DFT results

r2SCAN gives GaAlAsN [P3m1] a formation enthalpy of -0.38 eV atom⁻¹.

LDA gives HfSiC$_2$ [P6$_3$mc] (remark: doubtful: it includes the strain energy of another functional's geometry) a formation enthalpy of -0.03 eV atom⁻¹.

LDA gives ordered Sn$_{0.1}$Si$_{0.4}$Ge$_{0.5}$ [R3m] a formation enthalpy of 0.06 eV atom⁻¹.

r2SCAN gives ZrCuInAl [Pmmm] a formation enthalpy of -0.34 eV atom⁻¹.

r2SCAN+rVV10 predicts that Nb$_2$NiAl$_3$ [P6$_3$/mmc] has a formation enthalpy of -0.59 eV atom⁻¹.

r2SCAN predicts that ordered In$_{0.4}$Ga$_{0.6}$As$_{0.8}$P$_{0.2}$ [I-4m2] has a formation enthalpy of -0.41 eV atom⁻¹.

MS2 gives YTeI [P4/nmm] a formation enthalpy of -1.28 eV atom⁻¹.

PET-OMAD-S (machine-learned potential) predicts that Mg$_2$SiSeS$_3$ [P1] has a formation enthalpy of -1.02 eV atom⁻¹.

r2SCAN+rVV10 predicts that Ir$_5$Ru$_3$ [P4/mmm] has a formation enthalpy of -0.04 eV atom⁻¹.

r2SCAN+SOC gives Tl2AlGaS4 [I-42m] a formation enthalpy of -0.83 eV atom⁻¹.

BEEF-vdW predicts that Cu2In4SbPSe4 [C222] has a formation enthalpy of -0.32 eV atom⁻¹.

r2SCAN gives ZnSn$_4$Se$_5$ [I4] (remark: doubtful: it includes the strain energy of another functional's geometry) a formation enthalpy of -0.41 eV atom⁻¹.

HSE06 predicts that TaRuIrRh [Pmmm] (remark: doubtful: it includes the strain energy of another functional's geometry) has a formation enthalpy of -0.68 eV atom⁻¹.

r2SCAN predicts that RbKSeS [P3m1] has a formation enthalpy of -1.10 eV atom⁻¹.

r2SCAN+rVV10 predicts that ZnTlAlSeS$_2$Te [P1] has a formation enthalpy of -0.69 eV atom⁻¹.

rMS-RPBEl predicts that Ti$_2$Mo$_2$Cu [I4/mmm] has a formation enthalpy of -0.13 eV atom⁻¹.

rSCAN gives TiV2Ru [F-43m] (remark: doubtful: it includes the strain energy of another functional's geometry) a formation enthalpy of -0.30 eV atom⁻¹.

PET-OMat-S+D3(BJ) (machine-learned potential) predicts that ordered SbSeBr$_{0.75}$Cl$_{0.25}$ [P3m1] has a formation enthalpy of -0.57 eV atom⁻¹.

PBEsol gives LiYS2 [P-3m1] a formation enthalpy of -1.85 eV atom⁻¹.

LDA gives Ta2Nb2VN5 [P3m1] (remark: doubtful: it includes the strain energy of another functional's geometry) a formation enthalpy of -1.76 eV atom⁻¹.

LDA predicts that Sr$_2$IrPdN$_2$ [Pmmm] has a formation enthalpy of -0.76 eV atom⁻¹.

SCAN+rVV10 gives HfAuGa [P-6m2] (remark: doubtful: it relaxed to a cell whose proportions differ from the given one's by over 8%) a formation enthalpy of -0.76 eV atom⁻¹.

r2SCAN predicts that CuV2Te4 [C2/m] has a formation enthalpy of -0.40 eV atom⁻¹.

r2SCAN+D3(BJ) predicts that KHI$_2$ [I4/mcm] has a formation enthalpy of -1.05 eV atom⁻¹.